Compound  Space group  System  Functional  Remark  Result
Ti4MoWAl6  No. 12  -  HSE  -  bulk modulus 143 GPa
K2LaBiS4  P2/m  -  GGA-PBEsol  -  bulk modulus 41 GPa
YAl3O6  No. 146  +2.25% axial strain in the [0001] direction  r2SCAN+D3(BJ)  -  volume 9.6 Å³/atom
alpha-PbO2-type MgH2  -  initial space group Pca2_1  LDA  -  energy relative to the rutile structure -2.47 meV/atom
Pt2B  P63/mmc  +2.25% biaxial strain in the (0001) plane, other dimensions held  OFR2  -  density of states within about 0.2 eV of the Fermi level 0.562 states/eV per atom; energy relative to the unstrained cell 17.75 meV/atom; mean in-plane stress, positive in tension 9.765 GPa
AgMg2GaO4  I-42m  +3.38% shear strain between [001] and [100]  SOGGA  without LO-TO splitting  highest zone-center phonon frequency 631 cm-1
Ga2B2As3Sb  No. 160  -  GGA-PBEsol  doubtful: the gap is so narrow that the bands may be crossed or inverted  calculated band gap 0.06 eV
LaLuAg2Cu2Zn6  No. 44  -0.8% (010) biaxial strain  r²SCAN  -  longest distance from Lu to its first shell of neighbours 2.974 Å; strain normal to the (010) plane 0.584 %
MgCd2HgS4  No. 121  +0.5% (001) biaxial strain  r2SCAN+D4  -  calculated band gap 1.58 eV
Na2RuO2Cl4  No. 139  -  GGA-PBEsol  -  elastic constant C33 26.86 GPa; elastic constant C44 6.98 GPa; Poisson's ratio (Hill average) 0.280; longitudinal speed of sound in a polycrystal 3.234 km/s; transverse speed of sound in a polycrystal 1.788 km/s; elastic Debye temperature 219.9 K
Al5As2Sb3  No. 160  -  GGA-PBEsol  -  mean electron effective mass 0.10 m_e
Ga2AlBAs4  R3m  -  AM05  doubtful: it includes the strain energy of another functional's geometry  formation energy -0.12 eV/atom
InAl3P2As2  R3m  +1% biaxial strain in the (0001) plane  GGA-PBEsol  without LO-TO splitting  highest zone-center phonon frequency 440 cm-1
In2Ga4N4SbAs  No. 5  -  r²SCAN  -  volume 18.8 Å³/atom
gamma-TiAl  P4/mmm  -3% uniaxial strain along [001]  PBEsol+DMFT  -  largest lasting moment of a d shell in the paramagnet 0.280 μB; largest instantaneous moment of a d shell 1.660 μB; mass enhancement of the quasiparticles 1.280
InGa2AlO6  No. 148  +0.75% (0001) biaxial strain  r2SCAN+D3(BJ)-ATM  -  lowest optical phonon at the zone centre (negative if imaginary) 117.3 cm⁻¹; mean electronic relative permittivity 3.755; long-wavelength refractive index (mean over directions) 1.938; birefringence (extraordinary less ordinary index) -0.162